Calculated properties

BaZn3(CO3)4 (space group R32) / r2SCAN / electron effective mass in the ab plane: 0.78 m0 / electron effective mass along c: 2.8 m0
Ca4Mg[B4O6(OH)6](CO3)2 (space group C2/m) / r²SCAN+rVV10 / me*[010]: 1.3 m0 / electron effective mass in a direction tilted 2 degrees from the c axis: 1.3 m0 / electron effective mass m* along a direction tilted 2° from the reciprocal axis a*: 8.2 m0